First-principles data

[PBE] stannite-type Cu2FeSnSe4: average volume per atom = 23.5 Å3/atom
[r²SCAN] tetragonal NdOs2Si2 in I4/mmm: average volume per atom = 17.4 Å3/atom